First-principles data

Calculations on MgZnC [R-3m] (superlattice period 4 + 4) with DFT-PBEsol yield a bulk modulus K of 116 GPa.
With PET-MAD-S 1.6 (machine-learned potential), we obtain for Hf2Au2InGa [R3m] (2 + 2 superlattice) a bulk modulus K of 125 GPa.
With PET-OMat-S (machine-learned potential), we obtain for NiPtCu6 [I4mm] (1 + 1 superlattice) a bulk modulus K of 164 GPa.
With DFT-PBEsol, we obtain for MoWN4 [P-6m2] (1 + 1 superlattice) a bulk modulus K of 367 GPa.
With PET-OMat-S+D3(BJ) (machine-learned potential), we obtain for LiTlCl4 [C2/m] a bulk modulus K of 18 GPa.
Calculations on ZrVPt4Ga2 [P-6m2] (superlattice period 1 + 1) with DFT-PBEsol yield a bulk modulus K of 206 GPa.
Calculations on Fe2Co2Ni3Pd3 [Pc] (2 + 2 superlattice) with EAM (force field) yield a bulk modulus K of 154 GPa.
With PET-OMat-S (machine-learned potential), we obtain for VMnCr [Cmmm] (superlattice period 1 + 1) a bulk modulus K of 202 GPa.